Computed values

HISS gives oxygen vacancy (V_O) in the vicinity of the SiO₂/Si(111) interface (within a-SiO₂, 2.5 Å beyond interface 2, first shell of 2 Si) (remark: one site in one model; one charge is only metastable; the carrier is trapped on other atoms nearby; its rebonding leaves an atom further out short of a bond; the defect moves or rebonds away from this site; the same calculation in HSE06 missed its lab check) a (+1/0) charge transition level above the Si VBM of -2.13 eV.
optB88-vdW//rev-vdW-DF2 gives HCHO* → HCO* + H* on Ru(0001) with 3.1 Me-amd per nm² (1.59 nm² cell, Me-amd: N,N'-dimethylacetamidinate) (remark: the same calculation in rev-vdW-DF2 missed its lab check on clean surfaces' barriers; any barrier to entering the layer is left out) an E_TS relative to the gas-phase reactant of -1.04 eV.
RPBE ΔSCF on r2SCAN+rVV10 geometries gives a C atom (bonded to 2 H, N and C; one of 6 alike) of intact adsorbed Ta(NtBu)(NEt2)3 on clean NiSi(010) (Pnma setting, b the shortest axis) (surface coverage 0.44 nm⁻²) (remark: not checked against measurements; the thin slab distorts; the surface is metastable, as it has a lower form) a core-level C 1s binding-energy shift (relative to C bonded to 2 H, N and C in gaseous Ta(NtBu)(NEt2)3, a mean over 6 such atoms, after adding the adsorbate-free surface's work function) of 0.09 eV.
ωB97X-D3(BJ) gives gas-phase protolytic ligand exchange between Co(CH₂CHCH₂)(CO)₃ and (CH₃)₃CNH₂ forming Co((CH₃)₃CNH)(CO)₃ and CH₃CHCH₂ (remark: a ground state's spin is unsure) a reaction entropy ΔS_r (298 K, 1 bar) of 45.8 J/(mol K) and a zero-point energy correction to the reaction enthalpy of -14.1 kJ/mol.